DFT results

B3LYP-D4/C-PCM predicts that the aqueous cleavage of the In-N bond of [In(OH)3-NH2]⁻ (a cluster model of InN in an alkali) by OH⁻ (3 further explicit waters, etchant at 1 mol/L, hydrolysis) (remark: this method missed its lab check; continuum solvation is poor at so high a charge; the metal has fewer neighbors than in many solids, so may react far more easily than its film; the metal may hold too few waters; ωB97M-V's barriers on metals are below measured ones) has a free energy rise between the two structures that determine the ωB97M-V barrier (25 °C) of 24.7 kJ/mol.

r2SCAN+rVV10 on rescaled r2SCAN geometries gives Cl trapped at a vacancy of Al in CuAl2 (I4/mcm) (Cl next to 4 Al and 2 Cu, including the vacancy's formation, Cl taken from Cl2 gas, removed Al referred to the pure element) (remark: not checked against measurements) a solution energy without ZPE correction of 0.92 eV and a solution energy including r2SCAN zero-point energy of 0.94 eV.

RPBE-D3//r2SCAN+rVV10 predicts that SiH3Cl on beta-Si3N4 (0001) having 6.0 NH2/nm² plus 6.0 NH/nm² (coverage 0.67 per nm², intact) (remark: not checked against measurements) has an adsorbate binding energy E_b (more negative = stronger binding) of -0.47 eV.

DFT-r2SCAN gives B on Si's site at the Frank partial of interstitial type in Si (Fd-3m) (Burgers vector 1/3⟨111⟩, line along ⟨110⟩, fault plane (111), core structure: 5/7 ring, with every atom fourfold, one defect per 15.4 Å of line) (remark: this method missed its lab check) a binding energy to the dislocation (positive = attractive) at a Fermi level 0.16 eV above the VBM of 0.71 eV and a binding energy to the dislocation (positive = attractive) at a Fermi level 0.42 eV above the VBM of 0.71 eV.

harmonic transition-state theory on rev-vdW-DF2 gives the CH2CCHCH* fragmentation step giving C2H2* + CH2C* on an Ir(111) slab (remark: this method missed its lab check on barriers) a log₁₀ of the forward rate constant k_f (s⁻¹) at 200 °C of 2.8, a log₁₀ of the forward rate constant k_f (s⁻¹) at 300 °C of 4.7, a log₁₀ of the forward rate constant k_f (s⁻¹) at 400 °C of 6.0 and a log10 of the reverse rate coefficient in s⁻¹ per surface site at 300 °C, for unit coverages of the reacting species of 1.7.

LAK on r2SCAN geometries predicts that an In atom (with a share of the trapped electrons; neighbours O at 2.14, 2.18, 2.18 and 2.59 Å; nearest metal Zn at 2.64 Å; 2.88 Å from the defect) at an O vacancy holding one H (charge -1; as H on metal; the missing O was bonded to 1 Ga and 2 Zn; nearest metals Ga at 1.8 Å, Zn at 2.1 Å, Zn at 2.6 Å, In at 2.9 Å and Ga at 3.1 Å) in amorphous InGaZnO4 of low density (5.53 g/cm³) (remark: such values missed their lab check, which had only other elements; a learned potential made the glass; the structure isn't a minimum in HSE06; it may ionize in a larger cell; metals trap two of the electrons, and in HSE06 such forms are almost never as stable as charge +1; includes a lasting rearrangement of the glass) has a nuclear quadrupole interaction constant C_Q(¹¹⁵In) of -345 MHz and an asymmetry η_Q of the quadrupole coupling tensor of 0.52.

r2SCAN-D4//ωB97X-D3(BJ) gives the metathesis reaction Ti(CH3)Cl3 + Si2H6 → TiHCl3 + CH3SiH2SiH3 in the gas phase (remark: not checked against measurements) a Δ‡H at 298 K (singlet PES, referenced to separated reactants) of 104.7 kJ/mol.

r2SCAN-D4//PBE0-D3(BJ) predicts that the gas-phase reaction W(NMe2)6 → W(NMe2)5 + NMe2 (remark: not checked against measurements) has a BDE at 298 K of 241.5 kJ/mol.

rev-vdW-DF2 gives CH3CH2CH2C on the Si-terminated (10-12) surface of NbSi2 a Bader charge on the adsorbate (net) of -1.63 e, a work function shift on adsorption at 1 adsorbate per 1.53 nm² of -0.20 eV and a highest adsorbate normal-mode frequency (harmonic approximation) of 3012 cm^-1.

DFT-PBEsol gives the C54 TiSi2(001) / C11b WSi2(110) junction (listed from the bottom up, strained by up to 2.7%, close-packed rows parallel, with a the shortest axis and c the longest) (remark: the same calculation in r2SCAN missed its lab check; an idealized interface) an adhesion energy of WSi2 on TiSi2 of 4.57 J/m2.

DD-PBE0 on r2SCAN geometries predicts that Li_i in amorphous Zr2Al2O7 (charge +1, Fermi level at mid-gap, mean over cells' lowest sites) (remark: not checked against measurements; a learned potential made the glass) has a solution energy with a gas-phase Li atom as reference of -4.04 eV.

rev-vdW-DF2 predicts that an ordered monolayer of the silanetriol C12H25F3O3Si (O-H* + R-Si(OH)3 → O-Si(OH)2R* + H2O, R = 12,12,12-trifluorododecyl) on α-cristobalite SiO2(101) (4.9 single silanols/nm²) (4.9 molecules per nm², 2 per cell) (remark: not checked against measurements; the silanes aren't cross-linked) has an average reaction energy per adsorbate (uncoated surface and gas as reference, negative = favourable) of -1.56 eV and an area-normalized reaction energy with respect to the uncoated substrate and the vapor (negative values favorable) of -7.7 eV/nm².